We ran MS2 on HfS6TiZr in R3, rhombohedral (in the unit cell of HfZrTiSe6) and found that its calculated smallest valence-to-conduction band gap at the same k-point is 1.353 eV.
When a two-dimensional crystal of AuBr is calculated with revPBE+D3(BJ), the ionization potential is 5.21 eV.
When Cl3CsTl in Fm-3m, cubic (+2% strain applied along the [110] axis) is calculated with rSCAN, the elastic strain energy is 0.357 meV atom⁻¹ and the longitudinal stress in uniaxial tension (+) or compression (−) is 0.210 GPa.
We ran MACE-MPA-0+D3(BJ) (machine-learned potential) on HfSSe in P3m1, trigonal and found that its formation energy is -1.54 eV atom⁻¹.
When HfO8Ti2Zr in P422, tetragonal (-4.5% [110] uniaxial strain, lateral dimensions fixed) is calculated with r²SCAN, the average nearest-neighbor distance is 1.904 Å, the shortest O–neighbor distance in the first coordination shell is 1.856 Å and the longest O bond length in the first coordination shell is 1.863 Å.
When Al2CGeMg in P3m1, trigonal is calculated with PBE, the formation energy is 0.16 eV atom⁻¹.
We ran PBE on Al2Ga3Sb5 in R3m, rhombohedral ((0001) plane strained biaxially by +4.5%) and found that its volume per atom is 32.2 A^3/atom.
When Al2Ga4InN8Y in Pm, monoclinic (+2.4% [100] uniaxial strain, lateral dimensions fixed) is calculated with PBE, the directional harmonic mean hole mass ⟨1/m_h*⟩⁻¹ is 0.853 m0.